{"formula": "reaction [Cu(iPr-amd)]2(g) → 2 Cu(s) + 15/2 C(s) + 2 N2(g) + 17/2 CH4(g)", "case": "iPr-amd: N,N'-diisopropylacetamidinate", "xc": "r²SCAN+rVV10//rev-vdW-DF2", "remark": "this method missed its lab check, putting depositions too far uphill", "reaction energy (electronic) [eV]": -4.18, "reaction free energy at 200 °C with each gas at 1 bar [eV]": -11.29, "reaction free energy at 300 °C with each gas at 1 bar [eV]": -12.59, "reaction free energy at 400 °C with each gas at 1 bar [eV]": -13.87}